Simulation summary

Au1 Sc1 Si1 (F-43m) by DFT (r2SCAN) -> theoretical band gap 0.5 eV